First-principles data

formula & space group & case & theory & remark & result \\
\hline
InMo3Se3 & #176 & (10-10) slab, slab: large & BEEF-vdW, on RPBE's structures & relaxed again to a volume 9% larger than its try's & adsorption energy of C by BEEF-vdW 3.28 eV \\
LuPtP & #187 & (10-11) slab, slab: large & BEEF-vdW, on RPBE's structures & - & adsorption energy of C by BEEF-vdW 2.72 eV; adsorption energy of O by BEEF-vdW -1.10 eV; adsorption energy of C less that of O by BEEF-vdW 3.82 eV \\